Simulation summary

Calculations on SrSn2Te3 (space group No. 164) with GGA-PBEsol yield a formation energy of -0.72 eV atom⁻¹.